Computed values

[DFT (PBE)] InAuTe2 [R3m], (11-20) facet, 9.1 Å thick film: VBM depth below vacuum = 4.8 eV